First-principles data

orthorhombic TiW₁₅Ru₄₈ in Fmm2
functional: r2SCAN meta-GGA
volume: 14.1 Å³/atom

monoclinic Al₄Ge₂O₈(OH)F₃ in Pc
functional: r2SCAN meta-GGA
volume: 9.7 Å³/atom

hexagonal Y₃FeAl₃Si₂ in P-62m
functional: r2SCAN meta-GGA
volume: 19.1 Å³/atom

hexagonal La₃Hg in P6₃/mmc
functional: r2SCAN meta-GGA
volume: 31.7 Å³/atom